Calculated properties

- monoclinic zirconium molybdate (ZrMo2O8) (C2/c, no. 15), vanadium on the Mo site, 1 in 8: r2SCAN meta-GGA substitution energy E_sub 1.1 eV
- tetragonal TiMn4Te4 (I4/m, no. 87): GGA-PBEsol (remark: doubtful) DOS within ~0.4 eV of E_F 0.818 states/eV per atom, spin polarization near E_F -8.01 %, highest spin moment of any atom 2.608 Bohr magnetons, excess enthalpy over a mechanical mixture of I4/m Ti5Te4 and I4/m Mn5Te4 3.837 meV/atom
- Sn2BiSbSe5 (Cm), neutral Se vacancy (site 4 of 5), 36-atom cell: r2SCAN meta-GGA average outward displacement of the defect's nearest neighbors -0.125 Å, maximum atomic displacement in the host lattice 0.635 Å
- monoclinic SrAgCrTe3 (P2_1/m, no. 11): r²SCAN+rVV10 V/N 27 Å^3/atom
- Ca2Al3 (Fdd2): r²SCAN+D4 calculated band gap 0.0 eV
- ilmenite-type calcium tin oxide, Cu on the Sn site, 1 in 6: r2SCAN meta-GGA a-axis length 5.473 Å, c 15.29 Å, mean dopant-site bond length (CN = 6) 2.002 Å, relative change in volume per atom -1.847 %
- tetragonal SrSc4Ni5 (P4/mmm, no. 123), (1 1 0)-oriented surface, 9.0 Å film: HSE06 hybrid DFT DOS within ~0.2 eV of E_F 0.516 states/eV per atom
- tetragonal Fe7Co (I4/mmm, no. 139), neutral Fe vacancy (site 1 of 3), 32-atom cell: r2SCAN meta-GGA DOS within ~0.4 eV of E_F 0.606 states/eV per atom, spin polarization near E_F -55.82 %, total spin magnetic moment of the cell 79.6 Bohr magnetons, highest spin moment of any atom 2.933 Bohr magnetons